Calculated properties

Task: estimate the ωB97M-V//r2SCAN+rVV10 result for the reaction Ga(tfac)2* + F* → Ga vacancy + GaF(tfac)2(g) (tfac = trifluoroacetylacetonate) at a top Ga atom (originally bonded to 5 F) on GaF3(01-12) surface at its five-coordinated site (2.01 nm² cell) (remark: not checked against measurements; a state may be metastable).
Answer: E_des of the etch product 4.26 eV

Q: What does ωB97M-V//ωB97X-D3(BJ) give for the product complex of the gas-phase protolysis Rh(CH2CHCH2)3 + HBr → Rh(CH2CHCH2)2Br + CH3CHCH2 (singlet) (remark: not checked against measurements)?
A: The enthalpy change from the free reactants at 298 K is -124.6 kJ mol⁻¹.

Task: estimate the r2SCAN meta-GGA result for an O atom (bonded to 3 Ga; 3.36 Å from the defect) at an O vacancy holding one H (charge +1; as H on metal; the missing O was bonded to 3 Ga; nearest metals Ga at 1.7 Å, Ga at 1.8 Å, Ga at 2.6 Å, Ga at 3.3 Å and Ga at 3.4 Å) in amorphous Ga-Zn-O with Ga:Zn = 5:1 (remark: not checked against measurements; a learned potential made the glass; includes a lasting rearrangement of the glass; without the cell's charged background, about 0.2 eV higher per unit of positive charge; with the core hole its sign may differ).
Answer: initial-state ΔBE(O 1s) vs. the O mean in the defect-free film 0.72 eV and change in the atom's initial-state O 1s binding energy on introducing the defect -0.08 eV

Task: estimate the r2SCAN meta-GGA result for aluminum-site calcium paired with aluminum-site hafnium in corundum (Al2O3) (charge 0, atom: Hf with 6 O at 2.01 to 2.06 Å, part of the defect).
Answer: ground-state Bader charge of Hf 2.60 e

Task: estimate the RPBE result for arsenic diffusion along the Σ5 (310)[001] symmetric tilt grain boundary in fcc rhodium (remark: the same calculation in r2SCAN missed its lab check).
Answer: energy of substitutional As relative to the lowest-energy As configuration there 0.00 eV, energy of the As_Rh–V_Rh pair relative to the most stable As state there 0.87 eV and relative energy of the As interstitial or interstitialcy, referenced to the most stable As state there 0.28 eV

Q: What does B3LYP-D4/C-PCM with 12 explicit outer waters give for [WO(C7H4O3)(OH)2(H2O)]⁰(aq) (octahedral, singlet, ligand bound by 1 carboxyl O and 1 phenolic O; ligand, in any protonation state: salicylate)?
A: The average tungsten–phenolic O bond length is 1.989 Å, the average W–O bond distance for coordinated carboxy groups is 2.050 Å, the average W=O bond length is 1.730 Å, the mean W–O(hydroxo) distance is 1.859 Å, the mean W–O(H2O) bond length is 2.258 Å and the number of H-bonds donated by the solute to the outer waters is 4.

Task: estimate the HSE06 ΔSCF on r2SCAN+rVV10 geometries result for an O atom (bonded to H and C) of intact adsorbed phenol on bare Si(100), with buckled dimers (p(2×2)) (coverage 0.85 per nm²) (remark: not checked against measurements).
Answer: core-level O 1s binding-energy shift (relative to O bonded to H and C in gaseous phenol) -1.03 eV

Task: estimate the result of a mean-field microkinetic model on optB88-vdW//rev-vdW-DF2 (worse than guessing on published processes) for thermal atomic layer deposition of TaN on the N-terminated (10-11) surface of ε-TaN using alternating TaI5 and N2H4 pulses, TaI5 first (doses: 10 Pa for 2 s then 100 Pa for 10 s, with 5 s purges) (remark: this model missed its lab check; the model lacks some of a nitride's states, so a lack of growth may be false; self-limited growth, off the film's composition; the amount may depend on the film's assumed reach).
Answer: net N growth per cycle at 400 °C 6.3 atoms/nm² and net Ta growth per cycle at 400 °C 4.2 atoms/nm²

Q: What does PBEsol ΔSCF on r2SCAN+rVV10 geometries give for a Hf atom (in C6H17HfN2O; bonded to O and 2 N, and to 3 O of the surface) of the adsorbed product of the step O-Hf(NEtMe)3* + H2O → O-Hf(NEtMe)2(OH)* + HNEtMe (earlier: Hf(NEtMe)4 binds at O-H and loses NEtMe as HNEtMe) on OH-terminated amorphous HfO2 (6.7 OH nm⁻²) (coverage 0.84 per nm²) (remark: its lab check passed, but had no case like this; one small patch, and a learned potential made the glass; its calibration, in a metal, may not carry over; the product may have lower forms; less sure for a transition metal in a compound)?
A: The binding energy Eb of the hafnium 4f7/2 level with respect to the vacuum level of the surface without adsorbates (calibrated to one measured line) is 19.58 eV.

Q: What does LC-ωPBE-D3(BJ)/SMD//B3LYP-D4 give for the reaction in water in which H2SO5 oxidizes the Si–C bond of Si(OH)F2-CH3 (a molecular model of an organosilicate low-k material) (3 further explicit waters, etchant at 1 mol/L, its parts already together, multistep oxidation) (remark: this method missed its lab check; the change with temperature is unreliable; B3LYP-D4 and ωB97M-V disagree, so the saddle may be misplaced)?
A: The log10 of the reaction rate per bond in 1/s from the Eyring equation at 80 °C with the preassociated etchant complex at 1 M is -14.0 and the log10 of the reaction rate per bond in 1/s from the Eyring equation at 130 °C with the preassociated etchant complex at 1 M is -11.8.

Task: estimate the HSE06 hybrid DFT result for a near-interface Si vacancy, SiO2 on relaxed (001) Si0.5Ge0.5 (0.8 Å into the Si0.5Ge0.5 from interface 2, at a site bonded to 1 Ge + 2 O + 1 Si) (remark: one site in one model; the defect moves or rebonds away from this site; includes a wider rearrangement of the stack; this method missed its lab check).
Answer: spacing of the (q/q−1) and (q+1/q) charge transition levels, U_eff = ε(q/q−1) − ε(q+1/q), at q = 0 0.49 eV

Task: estimate the PBEsol on HSE06 geometries result for silicon-site phosphorus paired with silicon-site scandium in 4H-SiC (4H polytype, charge +1, spin 1/2, on the quasi-cubic site of Si and the quasi-cubic site of Si, about C1 symmetry, nucleus: Sc with 5 C at 2.09 to 2.93 Å, part of the defect, 2.15 Å from the atom with the most spin) (remark: not checked against measurements).
Answer: ⁴⁵Sc quadrupolar coupling constant CQ -7.02 MHz